When CH4 on W(110) bearing a (2×1) half layer of O at threefold sites (molecular adsorption, coverage 0.88 nm⁻²) is calculated with vdW-DF2 (remark: not checked against measurements), the adsorption energy (negative if bound) is -0.16 eV.